Simulation summary

[PBEsol ΔSCF on HSE06+D3(BJ) geometries] a-HfO₂/ML-WSe₂, Hf atom (bonded to 7 O at 2.02 to 2.29 Å; 2.1 Å from the defect's centre; 2.3 Å into the amorphous HfO2 from the interface) at an O dangling bond (backed by one Hf) (charge +1; 0.3 Å into the amorphous HfO2 from the interface) in a stack (remark: atoms' shifts narrowly missed their lab check; one small model of the interface; includes a wider rearrangement of the stack; atoms move off their sites; the frozen core made Hf's shifts 21% too large in test molecules): Hf 4f BE shift (reference: mean peak position inside the amorphous HfO₂, defect absent) = 0.53 eV, ΔE_init(Hf 4f) relative to the mean binding energy inside defect-free a-HfO₂ = 0.79 eV, Hf 4f binding energy shift arising from final-state effects, relative to the average line inside the amorphous HfO₂ in the absence of the defect = -0.26 eV
[r2SCAN+rVV10] β-Si3N4(0001) with 6.0 Si-H and 6.0 NH per nm², O atom (bonded to N of the surface) of reacted O3 (split into OH (with H from the slab, on Si), O (on Si) and O (on N)), coverage 0.67 per nm² (remark: other products may be lower): length of the O-N bond to the substrate = 1.27 Å, vertical offset Δz from the highest non-H atom of the pre-adsorption surface = 1.4 Å
[hybrid DFT (HSE06)] H_i near the Si₃N₄/GaN interfaces (polar faces of GaN), 4.9 Å into the GaN from interface 2, the N face, (000-1), of GaN against Si3N4, bonded to 1 N at charge +1, bonded to 3 Ga at charge -1 (remark: one site in one model): net magnetic moment (spin only) in charge state 0 = 1 μB, IAO charge on the hydrogen atom (q = 0) = 0.05 e, highest Hirshfeld atomic spin density, on H, q = 0 = 0.36 μB
[r2SCAN+rVV10] Pt_1 on Zn(0001) (remark: this method missed its lab check on metal adatoms; one such structure, met by chance): adsorption energy vs. the gas-phase atom in the incorporated or restructured geometry = -6.678 eV